First-principles data

compound  space group  system  theory  remark  result
the gas-phase dissociative electron attachment e⁻ + RhCl(CO) → Rh(CO) + Cl⁻  -  -  B2GP-PLYP-D3(BJ)//ωB97X-D3(BJ)  not checked against measurements; a ground state's spin is unsure  thermodynamic threshold (T = 0 K) -0.36 eV
first transition state in the aqueous cleavage of the Si-O bond of Si(CH3)2F-OSiH3 (a cluster model of a low-k organosilicate) by H3PO4  -  3 further explicit waters, etchant at 1 mol/L, associative path; at this point: Si-O forms  B3LYP-D4/C-PCM  -  Si(central)–O(leaving) bond length 1.700 Å; imaginary-mode frequency ν_i (magnitude) 67 cm⁻¹; internuclear distance of the nascent Si–O bond 2.269 Å; ∠(incoming group···central atom–leaving group) 83 deg
gas-phase reaction between TiCl4 and atomic H yielding TiCl3 and HCl by abstraction  -  -  PW6B95-D3(BJ)//ωB97X-D3(BJ)  the same calculation in ωB97M-V missed its lab check on activation energies  Δ‡H at 298 K (doublet PES, referenced to separated reactants) 22.3 kJ mol⁻¹
WSi2  I4/mmm  -  RPBE + defect scattering theory  not checked against measurements; this defect holds the excess only above a site fraction of about 8e-03 at 400 °C; only the initial slope, as a whole at.% may add far less; may not be converged with the cell's size; spin-orbit coupling would change it  residual resistivity per at.% excess W in the dilute limit, with W_Si antisite defects 57.4 μΩ·cm
amorphous InGaZnO_x (In/Ga/Zn molar ratio 5/1/6)  -  Zn atom (bonded to 4 O; 3.58 Å from the defect) at an O vacancy holding one H (charge -1; as H on metal; the missing O was bonded to 1 In, 1 Ga and 2 Zn; nearest metals Zn at 2.0 Å, In at 2.1 Å, Zn at 2.3 Å, Ga at 2.4 Å and Zn at 2.9 Å)  LAK on r²SCAN geometries  such values missed their lab check; a learned potential made the glass; it may ionize in a larger cell; metals trap two of the electrons, and in HSE06 such forms are almost never as stable as charge +1; the sign means little, as η is near 1  QCC C_Q for Zn-67 10.3 MHz
gaseous Mo(NH3)  -  name: amminemolybdenum  ωB97M-V without VV10//ωB97X-D3(BJ)  a ground state's spin is unsure  electric dipole moment 5.39 D
Σ5 (210)[001] symmetric tilt grain boundary in CsCl-type NiAl  -  -  DFT (PBEsol)  not checked against measurements  grain-boundary energy, γ_GB 1.079 J/m²
near-interface H_i at the GaN(0001)/pseudomorphic Al0.25Ga0.75N interface  -  2.7 Å into the GaN from interface 1, the Ga face, (0001), of GaN against Al0.25Ga0.75N, bonded to 1 Ga + 1 N at charge +1, bonded to 3 Ga at charge -1  HSE06 hybrid DFT  one site in one model; one charge is only metastable; this method missed its lab check  (+1/0) charge transition level above the VBM of GaN 3.69 eV; trap level (+1/0) below E_C of GaN -0.48 eV; (+1/0) charge transition level above the VBM of Al0.25Ga0.75N 3.93 eV; trap level (+1/0) below E_C of Al0.25Ga0.75N -0.22 eV
AlN(0001) with 0.75 ML OH and 0.25 ML H2O on the top-layer Al atoms  -  band of the scissor of OH2 bonded to Al (the higher in wavenumber of 2 such; one mode per cell), in-plane cell area of 1.0 nm²  r²SCAN+rVV10  not checked against measurements; the slab has an unscreened polarization field; noisy force constants  integrated IR absorption intensity per cell, polarised along the surface normal 15 km/mol
the gas-phase dissociation Os(OH)2⁺ → Os(OH)⁺ + OH  -  -  ωB97M-V//ωB97X-D3(BJ)  not checked against measurements; a ground state's spin is unsure  ΔE of dissociation at 0 K 4.61 eV
second Si–N cleavage intermediate of Si(NH2)2F-NHSiH3 (SiN_x cluster model) in aqueous medium with H2SO4 as the attacking reagent  -  3 further explicit waters, etchant at 1 mol/L, its parts already together, associative path; at this point: adduct  ωB97M-V/SMD//B3LYP-D4  -  Si–N(leaving group) Wiberg bond index 0.88; IAO atomic charge at the Si centre 1.86 e; intrinsic atomic orbital (IAO) charge of the departing nitrogen -1.17 e; Wiberg bond index (WBI) for the new Si-O bond 0.48
bare Ru(0001)  -  thiophene adsorbed, 1.01 nm² cell  transition-state theory on r²SCAN+rVV10  -  Arrhenius E_des for intact molecular desorption at 250 °C 2.90 eV; log₁₀ of the Arrhenius prefactor for desorption of the intact molecule, in s⁻¹, at 250 °C 18.3; decadic logarithm of the molecular desorption rate constant in s⁻¹ at 150 °C -16.3; decadic logarithm of the molecular desorption rate constant in s⁻¹ at 250 °C -9.6; decadic logarithm of the molecular desorption rate constant in s⁻¹ at 350 °C -5.2; decadic logarithm of the molecular desorption rate constant in s⁻¹ at 450 °C -2.0
an isolated pair of neutral Si and Cd atoms  -  lowest electronic state found, positive if the Cd end is positive  scalar-relativistic r²SCAN  -  dipole at 1.1 Å internuclear separation -0.39 D; dipole at 1.2 Å internuclear separation -0.06 D; dipole at 1.3 Å internuclear separation 0.24 D; dipole at 1.4 Å internuclear separation 0.55 D; dipole at 1.5 Å internuclear separation 0.85 D; dipole at 1.6 Å internuclear separation 1.15 D
non-crystalline Ga2O3  -  Ga atom (neighbours O at 1.86, 1.87 and 1.87 Å; H at 1.53 Å; nearest metal Ga at 2.95 Å; 1.53 Å from the defect) at an O vacancy holding one H (charge 0; as H on metal; the missing O was bonded to 3 Ga; nearest metals Ga at 1.8 Å, Ga at 2.0 Å, Ga at 2.1 Å, Ga at 3.2 Å and Ga at 3.4 Å)  r2SCAN meta-GGA  a learned potential made the glass; this form is never the stable one in HSE06  s-projected atomic spin population (PAW sphere) 0.011 electrons; p component of the local spin magnetization in the PAW sphere 0.015 electrons; d spin density integrated over the atom's PAW sphere 0.004 electrons
gaseous InH2(SH)  -  -  PBE0-D3(BJ)  -  electric dipole moment 1.61 D; HOMO level -7.44 eV; theoretical HOMO-LUMO separation 5.72 eV; zero-point energy (ZPE) 55.1 kJ mol⁻¹; S°(298 K) 291 J/(mol K); strongest infrared absorption peak, harmonic wavenumber 1855 cm⁻¹
gaseous GeClI3  -  name: chlorotriiodogermane  ωB97M-V//ωB97X-D3(BJ)  not checked against measurements; probably a little low, as the bonds to iodine come out too short  vertical electron affinity (VEA) 1.58 eV; first VDE of the corresponding monoanion 3.13 eV